When an O atom (neighbours Ga at 1.83 Å (which has 4 O), Zn at 1.83 Å (3 O), Zn at 1.94 Å (4 O); 2.72 Å from the defect) at an O vacancy holding one H (charge -1; as H on metal; the missing O was bonded to 1 In, 1 Ga and 2 Zn; nearest metals Ga at 1.9 Å, Zn at 2.4 Å, Zn at 2.5 Å, In at 2.9 Å and Ga at 3.4 Å) in melt-quenched amorphous InGaZnO$_{4}$ (quench rate 270 K/ps) is calculated with LAK on r2SCAN geometries (remark: such values missed their lab check; a learned potential made the glass; it may ionize in a larger cell; metals trap two of the electrons, and in HSE06 such forms are almost never as stable as charge +1), the electric quadrupole coupling constant C_Q of the O-17 nucleus is 4.04 MHz and the η (EFG) is 0.52. When an O atom (bonded to 2 Ga and 1 Zn at 1.82 to 2.06 Å) in amorphous Ga-Zn oxide (Ga:Zn = 2:1) (defect-free, quenched sample 2) is calculated with LAK on r2SCAN geometries (remark: such values missed their lab check; a learned potential made the glass), the electric quadrupole coupling constant C_Q of the O-17 nucleus is 5.06 MHz.